DFT results

interstitial H near the interface of nitrided SiO2 on the polar faces of 4H-SiC (1.5 Å into the amorphous SiO2 from interface 1, the Si face, (0001), of 4H-SiC against nitrided SiO2, bonded to 1 C at charge +2, bonded to 1 C at charge -1) was studied in HSE06 (remark: one site in one model; includes a wider rearrangement of the stack; this method missed its lab check), where its transition level above valence band of 4H-SiC (0/-1) equals 2.78 eV, its transition level below conduction band of 4H-SiC (0/-1) equals 0.35 eV, its transition level above valence band of amorphous SiO2 (0/-1) equals 5.33 eV and its transition level below conduction band of amorphous SiO2 (0/-1) equals 2.14 eV.